First-principles data

orthorhombic ZnBeI$_4$ [Pnma, #62] by r²SCAN+rVV10 -> B$_0$ 14 GPa